DFT results

- tetragonal intermetallic Nb₂Ni (space group I4/mcm, no. 140), (101) surface, film 11.4 angstroms in thickness: HISS density of electronic states g(E) within roughly 0.2 eV on either side of the Fermi level 0.756 states/eV per atom
- monoclinic hafnium platinum silicide HfPtSi (space group P2₁/m, no. 11), (010) surface, film 3.9 angstroms in thickness: DFT-r2SCAN density of electronic states g(E) within roughly 0.2 eV on either side of the Fermi level 0.418 states/eV per atom
- tetragonal intermetallic Ru₄CoAl₅ (space group P4/mmm, no. 123): DFT-HSE06 density of electronic states g(E) within roughly 0.2 eV on either side of the Fermi level 0.496 states/eV per atom
- NbFe4Pt5 (space group P4/mmm), (101) surface, 10.8 Å film: MGGAC density of electronic states g(E) within roughly 0.2 eV on either side of the Fermi level 0.594 states/eV per atom, spin polarization near the Fermi level -37.29 %, highest spin magnetic moment among all atomic sites 3.414 μ_B